Computed values

LiInCl4 (lithium indium chloride) (space group R-3m), P = 4 GPa by DFT (PBEsol) => ΔV/V0 -8.855 %
Sn3Ge3As8 (space group R-3m), P = 1 GPa by r2SCAN meta-GGA => ΔV/V0 -1.579 %
PbSiSb2 (space group R3m), P = 1 GPa by rev-vdW-DF2 => ΔV/V0 -15.05 %
AlB2N3 (space group P3m1), P = 1 GPa by rev-vdW-DF2 => ΔV/V0 -6.368 %